Simulation summary

- KMgBi [P4/nmm], (100) surface, 9.7 Å film: HSE06@PBE electron affinity χ 2.71 eV
- Ta2O5 [Cmmm], (010) surface, 19.7 Å film: PBE0@PBE calculated band-gap energy 3.46 eV; vs measured: bulk Ta2O5 (phase not stated): band gap 3.85 eV (crystalline)
- (100) manganese selenite surface [Pnma], 6.0-Å-thick slab: DFT-HSE06 (remark: not the ground state) net magnetic moment μ 1.00 Bohr magnetons per atom
- (100) ThPt2Si2 surface [P4/nmm], 4.3-Å-thick slab: r2SCAN+SOC (remark: doubtful: it includes the strain energy of another functional's geometry) E_surf 1.55 J m-2
- Ni3Cd2Sn2 [C2/m], (001) surface, 14.7 Å film: MACE-MPA-0 (machine-learned potential) E_surf 0.80 J m-2
- FeCoB2 [Pmn2_1]: DFT (LDA) (remark: doubtful: it includes the strain energy of another functional's geometry) E_f -0.52 eV/atom
- W2GeSi3 [Fdd2]: DFT (LDA) electronic DOS in a window of about ±0.4 eV centered on the Fermi energy 0.158 states/eV per atom
- Co2GaAl [P4/mmm], (110) surface, 4.1 Å film: DFT-PBE calculated band-gap energy 0.00 eV
- RuPtCu2Al8 [C222], neutral Al vacancy (next to 11 Al, 2 Cu and 2 Pt), 36-atom cell: DFT-PBEsol average outward relaxation of the first-neighbor shell around the defect -0.017 Å, largest host-atom relaxation distance 0.200 Å
- Ge2SiN4 [Imma], antimony incorporated on the germanium sublattice (Sb(Ge)) (6-fold site), on 1 of 8 sublattice sites: PBE+D3 (remark: doubtful: it includes the strain energy of another functional's geometry) ΔE_sub 3.81 eV
- (11-20) ScYAlN3 surface [P3m1], 9.5-Å-thick slab: DFT (LDA) mean nearest-neighbor separation 2.030 Å, slab thickness d between the centres of the outermost atoms 8.529 Å, closest atom–atom distance 1.860 Å
- (11-20) GeSiCSn surface [P3m1], 5.6-Å-thick slab: DFT-PBE E_vac − EF 5.01 eV